DFT results

PtAu₂NiSi₄ (space group Pm) by MACE-MPA-0 (machine-learned potential) → volume per atom 16.6 A^3/atom